At the DD-PBE0 on HSE06 geometries level, aluminum substituting for hafnium adjacent to interstitial hydrogen (Al(Hf)–Hᵢ) in monoclinic hafnia in P2₁/c, #14 (charge +1, spin 1/2, about C1 symmetry, nucleus: Al with 6 O at 1.87 to 2.18 Å, part of the defect, 2.93 Å from the atom with the most spin) (remark: a lower, rearranged state exists; the isotropic part lacks core polarization) shows an isotropic ²⁷Al hyperfine coupling a of -1.52 MHz and an axial ²⁷Al hyperfine coupling b (A∥ = a + 2b) of 0.52 MHz.

According to r²SCAN on HSE06 geometries, carbon substituting for aluminum (C(Al)) in sapphire (aluminum oxide) (charge +2, spin 1/2, about C1 symmetry, nucleus: Al with 6 O at 1.86 to 2.02 Å, 2.02 Å from the atom with the most spin) (remark: the isotropic part lacks core polarization) has an isotropic ²⁷Al hyperfine coupling a of -10.8 MHz and an axial ²⁷Al hyperfine coupling b (A∥ = a + 2b) of 0.68 MHz.

According to DD-PBE0 on HSE06 geometries, phosphorus substituting for nitrogen (P(N)) in aluminum nitride (charge +1, spin 1/2, about C3v symmetry, nucleus: Al with 4 N at 1.88 to 1.90 Å, 3.63 Å from the atom with the most spin, mean of 6 alike) (remark: the isotropic part lacks core polarization) has an isotropic ²⁷Al hyperfine coupling a of -1.88 MHz and an axial ²⁷Al hyperfine coupling b (A∥ = a + 2b) of 0.30 MHz.

At the PBEsol on HSE06 geometries level, a substitutional aluminum dopant adjacent to a substitutional sulfur dopant (Al(Si)–S(Si)) in silicon (charge 0, spin 1/2, about Cs symmetry, nucleus: Al with 3 Si at 2.41 to 2.42 Å and 1 S at 2.43 Å, part of the defect, 4.07 Å from the atom with the most spin) (remark: the isotropic part lacks core polarization) shows an isotropic ²⁷Al hyperfine coupling a of 2.03 MHz and an axial ²⁷Al hyperfine coupling b (A∥ = a + 2b) of 1.39 MHz.

According to DD-PBE0 on HSE06 geometries, aluminum substituting for silicon adjacent to nitrogen substituting for oxygen (Al(Si)–N(O)) in α-quartz silicon dioxide (charge 0, spin 1, about C1 symmetry, nucleus: Al with 3 O at 1.69 to 1.70 Å and 1 N at 1.93 Å, part of the defect, 1.93 Å from the atom with the most spin) (remark: the isotropic part lacks core polarization) has an isotropic ²⁷Al hyperfine coupling a of -16.4 MHz and an axial ²⁷Al hyperfine coupling b (A∥ = a + 2b) of 1.17 MHz.

At the DD-PBE0 on HSE06 geometries level, aluminum substituting for silicon adjacent to a carbon interstitial (Al(Si)–Cᵢ) in 4H-silicon carbide (4H polytype, charge 0, spin 1/2, on the quasi-cubic site of Si, about Cs symmetry, nucleus: Al with 5 C at 1.94 to 2.17 Å, part of the defect, 2.17 Å from the atom with the most spin) (remark: the isotropic part lacks core polarization) shows an isotropic ²⁷Al hyperfine coupling a of -5.78 MHz and an axial ²⁷Al hyperfine coupling b (A∥ = a + 2b) of -0.33 MHz.